First-principles data

VSn4Se10 in P-3m1 by PBEsol+DMFT => theoretical band gap 0.00 eV
Al3GaS4Te2 in Cm by HSE06 => theoretical band gap 0.84 eV